Computed values

Crystal & Space group & Method & Density of states within about 0.4 eV of the Fermi energy [states/eV per atom] \\
\hline
TaTi₂Ge & #123 & r²SCAN+SOC & 0.773 \\
VGa3 & I4/mmm & LDA & 0.364 \\
Pb₃Zr₅Sb & #193 & r²SCAN+SOC & 0.476 \\
Pd₄Sc₂LaMg & #166 & r2SCAN & 0.614 \\